Calculated properties

Formula; Case; Functional; Remark; Atomic p spin population ρp (PAW sphere) [electrons]
α-alumina; pair made of Ga at the Al position and Cu at an interstitial site, charge +3, spin 1, about C1 symmetry, nucleus: O with 4 Al at 1.91 to 2.12 Å and 1 Cu at 1.92 Å, 1.92 Å from the atom with the most spin, the higher in isotropic coupling's size of 2 such; hybrid DFT (HSE06); -; 0.140
wurtzite aluminum nitride; Ir at the Al position, charge +1, spin 1/2, about C1 symmetry, nucleus: N with 3 Al at 1.87 to 1.92 Å and 1 Ir at 1.99 Å, 1.99 Å from the atom with the most spin; hybrid DFT (HSE06); -; 0.064
m-zirconia; pair made of C at the O position and Ge at the Zr position, charge -1, spin 1/2, on the O site with 4 Zr at a mean 2.21 Å, about C1 symmetry, nucleus: O with 3 Zr at 2.05 to 2.17 Å, 3.09 Å from the atom with the most spin; hybrid DFT (HSE06); this charge is never the stable one; 0.015
wurtzite zinc oxide; pair made of S at the O position and an O vacancy, charge +1, spin 1/2, about Cs symmetry, nucleus: O with 4 Zn at 1.93 to 2.00 Å, 3.71 Å from the atom with the most spin, mean of 2 alike; hybrid DFT (HSE06); this charge is never the stable one; 0.017
hexagonal gallium nitride; pair made of B at the Ga position and Mn at the Ga position, charge +1, spin 3/2, about C1 symmetry, nucleus: N with 1 Mn at 1.88 Å and 3 Ga at 2.00 to 2.01 Å, 1.88 Å from the atom with the most spin; hybrid DFT (HSE06); -; -0.092